Simulation summary

We ran r2SCAN molecular dynamics on one impact of a neutral 6.8 eV Xe atom on bare Pt(111) surface (angle to normal: 45°, impact parameters: 0.70 Å and 1.57 Å (two top-layer Pt atoms), slab temperature: 0 K, depth origin: topmost host atom, positive downward) (remark: one trajectory, not a mean) and found that its projectile–nearest-atom separation at 1.3 fs is 4.46 Å, its projectile–nearest-atom separation at 24 fs is 3.88 Å, its projectile–nearest-atom separation at 44.4 fs is 3.41 Å, its projectile–nearest-atom separation at 64.9 fs is 3.00 Å, its projectile–nearest-atom separation at 85.8 fs is 2.70 Å and its projectile–nearest-atom separation at 108.1 fs is 2.48 Å.

We ran r2SCAN molecular dynamics on one impact of a neutral 15 eV He atom on bare W(100) surface (normal impact, in-plane distance from the aim point 0.90 Å for outermost-layer W and 1.31 Å for W at depth 1.5 Å, sample at 0 K, depths referenced to the topmost host atom, negative outward) (remark: one trajectory, not a mean) and found that its projectile–nearest-atom separation at 0.5 fs is 3.49 Å, its projectile–nearest-atom separation at 2.9 fs is 2.87 Å, its projectile–nearest-atom separation at 5.3 fs is 2.26 Å, its projectile–nearest-atom separation at 7.8 fs is 1.68 Å, its projectile–nearest-atom separation at 10.6 fs is 1.24 Å and its projectile–nearest-atom separation at 11.2 fs is 1.22 Å.